First-principles data

## Co2FeSi (Fm-3m)
PBEsol+DMFT results
largest lasting moment of a d shell in the paramagnet: 2.479 μB
largest instantaneous moment of a d shell: 2.693 μB

## triclinic C$_{14}$H$_{16}$Cu$_{2}$N$_{8}$S$_{4}$ (P-1), external pressure of 1.5 GPa
PBEsol+DMFT results
largest lasting moment of a d shell in the paramagnet: 0.100 μB
largest instantaneous moment of a d shell: 0.429 μB

## tetragonal Ta$_{3}$Co$_{2}$ intermetallic (I4/mmm)
PBEsol+DMFT results
largest lasting moment of a d shell in the paramagnet: 0.288 μB
largest instantaneous moment of a d shell: 1.456 μB
mass enhancement of the quasiparticles: 1.296

## ZrTa2Fe3 (P4/mmm), +2.4% biaxial strain in the (001) plane
PBEsol+DMFT results
largest lasting moment of a d shell in the paramagnet: 0.738 μB
largest instantaneous moment of a d shell: 1.830 μB
mass enhancement of the quasiparticles: 1.909

## Fe3Ni2 (P4/mmm), -0.8% uniaxial strain along [100]
PBEsol+DMFT results
largest lasting moment of a d shell in the paramagnet: 2.205 μB
largest instantaneous moment of a d shell: 2.573 μB

## tetragonal vanadium digermanide (VGe$_{2}$) (I4/mmm)
PBEsol+DMFT results
largest lasting moment of a d shell in the paramagnet: 0.201 μB
largest instantaneous moment of a d shell: 1.901 μB
mass enhancement of the quasiparticles: 1.248

## trigonal cesium mercury cobalt hydride (CsHgCoH$_{6}$) (P312), external pressure of 3 GPa
PBEsol+DMFT results
largest lasting moment of a d shell in the paramagnet: 0.034 μB
largest instantaneous moment of a d shell: 1.192 μB

## tetragonal silver manganese gallium telluride (AgMn$_{2}$GaTe$_{4}$) (I-42m), lattice fixed to that of AgCd$_{2}$GaTe$_{4}$
PBEsol+DMFT results
largest lasting moment of a d shell in the paramagnet: 4.368 μB
largest instantaneous moment of a d shell: 4.418 μB

## MnPt2Sb (I4/mmm)
PBEsol+DMFT results
largest lasting moment of a d shell in the paramagnet: 3.680 μB
largest instantaneous moment of a d shell: 3.801 μB

## FePdNi4 (C2/m)
PBEsol+DMFT results
largest lasting moment of a d shell in the paramagnet: 2.610 μB
largest instantaneous moment of a d shell: 2.812 μB

## Sr3NiAs2O9 (P-3m1)
PBEsol+DMFT results
largest lasting moment of a d shell in the paramagnet: 1.828 μB
largest instantaneous moment of a d shell: 1.875 μB

## tetragonal ZrTiMn$_{2}$Co$_{2}$ intermetallic (P-4m2)
PBEsol+DMFT results
largest lasting moment of a d shell in the paramagnet: 0.785 μB
largest instantaneous moment of a d shell: 2.165 μB
mass enhancement of the quasiparticles: 1.652

## cubic Ti$_{3}$Sn intermetallic (Pm-3m), under biaxial strain of +0.8% in the (001) plane
PBEsol+DMFT results
largest lasting moment of a d shell in the paramagnet: 0.398 μB
largest instantaneous moment of a d shell: 1.705 μB
mass enhancement of the quasiparticles: 1.356

## rhombohedral Ti$_{3}$Ru$_{4}$Zn intermetallic (R-3m)
PBEsol+DMFT results
largest lasting moment of a d shell in the paramagnet: 0.074 μB
largest instantaneous moment of a d shell: 1.556 μB
mass enhancement of the quasiparticles: 1.117

## tetragonal cesium rubidium copper fluoride (CsRbCu$_{2}$F$_{6}$) (I422)
PBEsol+DMFT results
largest lasting moment of a d shell in the paramagnet: 0.955 μB
largest instantaneous moment of a d shell: 0.982 μB

## tetragonal Mn$_{2}$IrRh$_{2}$PtAl$_{2}$ (I-4)
PBEsol+DMFT results
largest lasting moment of a d shell in the paramagnet: 3.903 μB
largest instantaneous moment of a d shell: 4.015 μB

## NbMn2Te6 (C2/m), +1.6% biaxial strain in the (010) plane, other dimensions held
PBEsol+DMFT results
largest lasting moment of a d shell in the paramagnet: 2.933 μB
largest instantaneous moment of a d shell: 3.224 μB

## cubic rubidium palladium hydride (Rb$_{2}$PdH$_{6}$) (Fm-3m), under biaxial strain of -1% in the (001) plane
PBEsol+DMFT results
largest lasting moment of a d shell in the paramagnet: 0.018 μB
largest instantaneous moment of a d shell: 0.835 μB

## trigonal Ta$_{3}$V$_{2}$CN$_{4}$ (P3m1)
PBEsol+DMFT results
largest lasting moment of a d shell in the paramagnet: 0.209 μB
largest instantaneous moment of a d shell: 1.718 μB
mass enhancement of the quasiparticles: 1.147

## monoclinic titanium tantalum nitride (Ti$_{3}$Ta$_{2}$N$_{4}$) (C2/m), external pressure of 4 GPa
PBEsol+DMFT results
largest lasting moment of a d shell in the paramagnet: 0.090 μB
largest instantaneous moment of a d shell: 1.450 μB
mass enhancement of the quasiparticles: 1.101

## Mn2Ga2Si (P-3m1), -3% biaxial strain in the (0001) plane, other dimensions held
PBEsol+DMFT results
largest lasting moment of a d shell in the paramagnet: 1.200 μB
largest instantaneous moment of a d shell: 2.203 μB
mass enhancement of the quasiparticles: 2.588

## tetragonal triniobium aluminide (Nb$_{3}$Al) (P4/mmm), applied [110]–[001] shear of +4.5%
PBEsol+DMFT results
largest lasting moment of a d shell in the paramagnet: 0.088 μB
largest instantaneous moment of a d shell: 1.754 μB
mass enhancement of the quasiparticles: 1.102

## cubic CrRh$_{3}$ intermetallic (Pm-3m), under biaxial strain of -2% in the (001) plane
PBEsol+DMFT results
largest lasting moment of a d shell in the paramagnet: 1.437 μB
largest instantaneous moment of a d shell: 2.511 μB
mass enhancement of the quasiparticles: 2.183

## cubic RhLi$_{7}$ intermetallic (Fm-3m), applied [001]–[110] shear of +1.12%
PBEsol+DMFT results
largest lasting moment of a d shell in the paramagnet: 0.042 μB
largest instantaneous moment of a d shell: 0.987 μB
mass enhancement of the quasiparticles: 1.043